Simulation summary

When Bi2Sb2Te3Se3 (space group Pm) is calculated with PBE+D3(BJ), the energy of mixing from BiSbTe3 and BiSbSe3 in the R3m structure is 16.31 meV/atom.